Q: What does r2SCAN+rVV10 give for Fm-3m Ag(111) on P42/mmc PtS(101)?
A: The shortest film–substrate distance is 2.42 Å and the dipole potential step across the interface is -0.750 eV.

Q: What does r2SCAN+rVV10 give for Sr3P2O8(0001) [R-3m] with a Pd(111) [Fm-3m] overlayer?
A: The shortest film–substrate distance is 2.78 Å and the dipole potential step across the interface is 2.36 eV.

Q: What does r2SCAN+rVV10 give for KN3(100) [I4/mcm] with a SrSn(111) [Cmcm] overlayer, lattice match 2?
A: The shortest film–substrate distance is 2.57 Å and the dipole potential step across the interface is 0.875 eV.

Q: What does r2SCAN+rVV10 give for Al2O3(100) [C2/m] with an Al(100) [Fm-3m] overlayer?
A: The shortest film–substrate distance is 2.98 Å and the dipole potential step across the interface is 0.778 eV.

Task: estimate the r2SCAN+rVV10 result for ScN(100) [Fm-3m] with a PdSi(111) [Pnma] overlayer.
Answer: shortest film–substrate distance 1.76 Å and dipole potential step across the interface 1.65 eV

Task: estimate the r2SCAN+rVV10 result for ZnSnO3(11-20) [R3c] with a HoMg(100) [Pm-3m] overlayer.
Answer: shortest film–substrate distance 2.01 Å and dipole potential step across the interface -2.18 eV

Q: What does r2SCAN+rVV10 give for Ni3Sn4(100) [C2/m] with a Mg(10-10) [P6_3/mmc] overlayer, lattice match 2?
A: The shortest film–substrate distance is 2.47 Å.

Q: What does r2SCAN+rVV10 give for SrHCl(001) [P4/nmm] with a Mg(0001) [P6_3/mmc] overlayer?
A: The shortest film–substrate distance is 3.02 Å and the dipole potential step across the interface is 0.183 eV.

Task: estimate the r2SCAN+rVV10 result for Pm-3m MgAg(110) on Cmc21 Mg2PN3(100).
Answer: shortest film–substrate distance 2.11 Å and dipole potential step across the interface 1.55 eV

Task: estimate the r2SCAN+rVV10 result for B6O(01-12) [R-3m] with a ThNi2(10-11) [P6/mmm] overlayer.
Answer: shortest film–substrate distance 1.99 Å and dipole potential step across the interface -1.19 eV

Q: What does r2SCAN+rVV10 give for P63/mmc Re(10-10) on I-42d CuGaTe2(110)?
A: The shortest film–substrate distance is 2.55 Å and the dipole potential step across the interface is 0.371 eV.

Task: estimate the r2SCAN+rVV10 result for Ga2AsP(001) [P-4m2] [zincblende (100)] with a PaAs(100) [Fm-3m] overlayer.
Answer: shortest film–substrate distance 2.75 Å and dipole potential step across the interface -0.941 eV

Q: What does r2SCAN+rVV10 give for AlSb(111)B [F-43m] with a C(111) [Fd-3m] overlayer, lattice match 2?
A: The shortest film–substrate distance is 2.05 Å.

Q: What does r2SCAN+rVV10 give for AlF3(01-12) [R-3c] with a LaSe(100) [Fm-3m] overlayer?
A: The shortest film–substrate distance is 2.42 Å and the dipole potential step across the interface is -2.88 eV.

Task: estimate the r2SCAN+rVV10 result for BaZrO3(110) [Pm-3m] with a Sn(100) [I4_1/amd] overlayer.
Answer: shortest film–substrate distance 2.17 Å and dipole potential step across the interface 0.917 eV

Q: What does r2SCAN+rVV10 give for LaSeF(10-10) [P6_3/mmc] with a PdTe(10-10) [P6_3/mmc] overlayer, lattice match 3?
A: The shortest film–substrate distance is 2.81 Å and the dipole potential step across the interface is 0.118 eV.

Q: What does r2SCAN+rVV10 give for Ga3PO7(11-20) [R3m] with a NbAu2(10-10) [P6/mmm] overlayer?
A: The shortest film–substrate distance is 1.84 Å and the dipole potential step across the interface is -0.911 eV.

Task: estimate the r2SCAN+rVV10 result for HfO2(111) [Fm-3m] with a NbSe2(0001) [P6_3/mmc] overlayer, lattice match 2.
Answer: shortest film–substrate distance 3.06 Å and dipole potential step across the interface -0.00620 eV

Q: What does r2SCAN+rVV10 give for Ta3N5(001) [Cmcm] with an Au(111) [Fm-3m] overlayer?
A: The shortest film–substrate distance is 2.26 Å and the dipole potential step across the interface is 1.04 eV.

Task: estimate the r2SCAN+rVV10 result for AlInP2(001) [P-4m2] [zincblende (100)] with a HfSiS(001) [P4/nmm] overlayer.
Answer: shortest film–substrate distance 2.87 Å and dipole potential step across the interface -0.210 eV

Task: estimate the r2SCAN+rVV10 result for Fm-3m Pt(111) on P3121 AlAsO4(01-12), fit 2.
Answer: shortest film–substrate distance 2.05 Å and dipole potential step across the interface -1.59 eV

Task: estimate the r2SCAN+rVV10 result for B4C(010) [Cm] with a NbRh3(100) [Pm-3m] overlayer.
Answer: shortest film–substrate distance 2.06 Å

Q: What does r2SCAN+rVV10 give for MoS2(0001) [P6_3/mmc] with a TaNi2(001) [I4/mmm] overlayer?
A: The shortest film–substrate distance is 2.16 Å and the dipole potential step across the interface is 0.290 eV.

Task: estimate the r2SCAN+rVV10 result for AlN(10-10) [P6_3mc] with a PtSi(100) [Pnma] overlayer.
Answer: shortest film–substrate distance 1.76 Å and dipole potential step across the interface 0.809 eV